DFT results

crystal  space group  theory  result
ZrSi2O6  C2/c  rigid-ion Morse (force field)  G_VRH 70.63 GPa; VRH Young's modulus 178.9 GPa; isotropic Poisson ratio (VRH) 0.266; polycrystalline P-wave velocity 7.892 km s⁻¹; polycrystalline shear wave velocity 4.455 km s⁻¹; θD^el 633.7 K
Na2ClBr  R-3m  PBEsol  G_VRH 13.50 GPa; VRH Young's modulus 34.08 GPa; C11 40.98 GPa; C12 13.71 GPa; C13 17.21 GPa
Hg4SSeTe2  R3m, rhombohedral  Stillinger-Weber (force field)  G_VRH 16.23 GPa; VRH Young's modulus 43.83 GPa; C11 70.94 GPa; C12 37.89 GPa; C13 35.82 GPa; C33 77.31 GPa
AgCu4CoSn2  R3m  PET-OMat-S (machine-learned potential)  G_VRH 16.14 GPa; VRH Young's modulus 46.18 GPa; C11 164.0 GPa; C12 99.70 GPa; C13 76.35 GPa; C33 167.7 GPa